Simulation summary

## Ba2SrCaS4 (space group P2/m, no. 10)
HSE06 hybrid DFT results
remark: doubtful
m_e*: 0.43 m_e

## KAgPtF6 (space group P312, no. 149), +2% equibiaxial strain in (0001)
GGA-PBEsol results
onset of the high-absorption region (α ≥ 10/μm): 2.218 eV
optical reflectivity at a wavelength of 589 nm: 12.94 %
n at 589 nm: 2.115
Im(ñ) at 589 nm: 0.124
n at 193 nm: 2.576
Im(ñ) at 193 nm: 0.143

## VRu7 (space group P-6m2)
optB86b-vdW results
density of states within about 0.2 eV of the Fermi energy: 1.018 states/eV per atom

## ScMoN2 (space group R-3m, no. 166)
WC results
calculated electronic band gap: 0.00 eV

## Co2PtAl3 (space group P3m1, no. 156)
EAM (force field) results
remark: doubtful: it relaxed to a cell whose proportions differ from the given one's by over 8%
bulk elastic modulus: 103 GPa

## In4NAs3 (space group Pmm2, no. 25), ε_biax = +1.5% in the (001) plane, all other strains zero
r2SCAN meta-GGA results
mean nearest-neighbor separation: 2.434 Å
minimum distance from In to its nearest neighbors: 2.213 Å
maximum distance from In to its first-shell neighbors: 2.627 Å

## CeCuO3 (space group R-3c, no. 167)
SevenNet-l3i5 (machine-learned potential) results
formation energy: -2.11 eV atom⁻¹

## NbNiGe (space group Pnma, no. 62), -1% equibiaxial strain in (001)
GGA-PBEsol results
density of states within about 0.4 eV of the Fermi energy: 0.618 states/eV per atom
E_strain: 3.151 meV atom⁻¹
mean in-plane stress σ_∥ (positive = tensile): -3.493 GPa

## TiMoCN (space group R3m, no. 160), pressure: 6 GPa
r2SCAN meta-GGA results
density of states within about 0.2 eV of the Fermi energy: 0.358 states/eV per atom
average band velocity magnitude at E_F: 5.641 10⁵ m/s

## ZnSe (space group P6_3mc, no. 186), under uniaxial strain of -2.4% in the [11-20] direction, other dimensions fixed
GGA-PBEsol results
E_strain: 4.435 meV atom⁻¹
σ_uniaxial (tensile > 0): -2.679 GPa

## LiMgFeO3 (space group Imm2, no. 44)
r2SCAN meta-GGA results
maximum distance from O to its first-shell neighbors: 2.232 Å

## Rh3Zn2Bi (space group P-3m1, no. 164)
r²SCAN-L results
formation energy: -0.23 eV atom⁻¹

## ZrNb2WSe8 (space group Pmm2), on the lattice of VNb2WSe8
BEEF-vdW results
calculated electronic band gap: 0.00 eV

## TaVSi6C8 (space group Pm, no. 6), ε_[100] = +3%, uniaxial
GGA-PBEsol results
net magnetization: 0.00 μ_B/atom

## Sr10N4SeS3 (space group P1, no. 1), -1% equibiaxial strain in (010)
rev-vdW-DF2 results
reciprocal of the direction-averaged inverse hole effective mass: 1.853 m_e

## WInO4 (space group Cmmm, no. 65)
HSE06 hybrid DFT results
remark: doubtful: the k-mesh, or the interpolation on it, may be too coarse
density of states within about 0.2 eV of the Fermi energy: 0.057 states/eV per atom

## C7H9N (space group C2/c, no. 15)
HSE06+D3 results
min. optical phonon freq. at Γ (imag. as negative): 45.53 cm⁻¹

## KSrAs (space group P4/nmm, no. 129)
HSE06 hybrid DFT results
calculated electronic band gap: 1.47 eV

## Ta2WGe2 (space group P4/mbm, no. 127), ε_biax = +3% in the (001) plane, all other strains zero
r²SCAN+SOC results
density of states within about 0.2 eV of the Fermi energy: 0.543 states/eV per atom
E_strain: 42.00 meV atom⁻¹
mean in-plane stress σ_∥ (positive = tensile): 12.97 GPa

## Hf3Zr2In3 (space group Immm, no. 71)
GGA-PBEsol results
density of states within about 0.2 eV of the Fermi energy: 0.792 states/eV per atom
shear modulus (VRH average): 47.12 GPa
VRH-averaged elastic modulus E: 123.6 GPa
Poisson's ratio (Voigt–Reuss–Hill average): 0.311
v_L (polycrystal): 4.071 km s⁻¹
transverse acoustic velocity v_T in polycrystalline form: 2.131 km s⁻¹

## Nb3Si5C6Ge2 (space group P3m1, no. 156)
r²SCAN-L results
density of states within about 0.4 eV of the Fermi energy: 0.337 states/eV per atom

## Sr3CaAu6Ag2 (space group F222, no. 22), pressure: 0.5 GPa
GGA-PBEsol results
density of states within about 0.4 eV of the Fermi energy: 0.348 states/eV per atom

## TaRuCoGa (space group P4/nmm, no. 129)
MACE-MPA-0 (machine-learned potential) results
energy per atom referenced to the F-43m atomic arrangement: -33.41 meV atom⁻¹

## Sb4N6O (space group Pnnm, no. 58)
r2SCAN meta-GGA results
m_e*: 0.28 m_e

## C5H5Cl3Ti (space group P2_1/m, no. 11), pressure: 2 GPa
rVV10 results
remark: doubtful
m_e*: 3.30 m_e

## Co2PdSi2 (space group P4/mbm, no. 127), +2.4% equibiaxial strain in (100)
LDA (VWN) results
calculated electronic band gap: 0.00 eV

## Ag3InP2O8 (space group C2/m, no. 12), +1.5% equibiaxial strain in (001)
AK13 results
reciprocal of the direction-averaged inverse hole effective mass: 2.707 m_e

## LuAu2 (space group P6/mmm), +2.4% uniaxial strain along [0001]
GGA-PBEsol results
remark: without LO-TO splitting
highest phonon wavenumber at q = 0 (without LO–TO splitting): 159 cm⁻¹

## PtCo4Ni3 (space group Pmm2, no. 25)
GGA-PBEsol results
density of states within about 0.2 eV of the Fermi energy: 1.120 states/eV per atom
near-E_F spin polarization: -70.22 %
shear modulus (VRH average): 114.3 GPa
VRH-averaged elastic modulus E: 295.7 GPa
largest local spin magnetic moment μ_spin: 1.769 Bohr magnetons
Poisson's ratio (Voigt–Reuss–Hill average): 0.294

## Pd2Au2In3Sn (space group Pmm2)
PET-OMat-S (machine-learned potential) results
V/N: 20.5 Å³/atom

## NiPdHg2 (space group P4/mmm, no. 123)
PET-OMat-S (machine-learned potential) results
bulk elastic modulus: 116 GPa

## SrCd4Mg (space group P4/mmm, no. 123)
HISS results
V/N: 25.3 Å³/atom